Computed values

$\mathrm{V_{Al}}$[0] in AlLiO$_{2}$ (No. 92) (32-atom host supercell, chemical potentials taken from the elemental phases) was studied in PET-OMat-S+D3(BJ) (machine-learned potential), where its E$_{f}$ equals 13.03 eV. A sheet of CdSnS2 (R3m) (2 layers) was studied in r2SCAN+D3(BJ) (remark: doubtful), where its E$_{vac}$ − E$_{CBM}$ equals 5.72 eV. Within r²SCAN, the (100) surface of La2Ni2In (P4/mbm) (11.3 Å film) is found to have an E$_{vac}$ − E$_{F}$ of 2.58 eV. Within r²SCAN, the (100) surface plane of ordered ZnS$_{0.4}$Se$_{0.4}$Te$_{0.2}$ (No. 44) (film 4.0 angstroms in thickness) is found to have a surface energy σ of 0.34 J/m2.